rev-vdW-DF2 run on the reaction SiH3OCH(CH2N(CH3)2)(CH3)* → SiH2OCH(CH2N(CH3)2)(CH3)* + H* on Ni-terminated δ-Ni2Si(100) (axes b < a < c) (remark: it probably has a faster way to split) finished: silicon-hydrogen distance in the activated complex (bond being broken) = 2.11 Å, abs(ν_imag) at the TS, rigid slab = 319 cm⁻¹, net adsorbate charge at the transition state from Bader analysis = 0.06 e, zero-point energy contribution to the forward activation barrier = -0.04 eV